Computed values

| crystal | symmetry | case | method | result |
|---|---|---|---|---|
| triclinic CdP2 | P1, #1 | - | DFT-HSE06 | lattice constant a 7.531 Å; lattice constant b 7.530 Å; lattice constant c 9.935 Å |
| CoRuY2 | - | (110)-oriented film, ca. 7 Å thick, outermost cobalt exchanged for platinum | DFT-HSE06 | calculated band gap 0.00 eV |
| trigonal BiCdKCl6 | P312, #149 | neutral F interstitial, 27-atom cell, chemical potentials of the pure elements | SevenNet-l3i5 (machine-learned potential) | formation energy -1.63 eV |
| tetragonal Pd2Sc3Mg | P4/mmm, #123 | - | DFT-r2SCAN | density of states within about 0.2 eV of the Fermi level 0.713 states/eV per atom |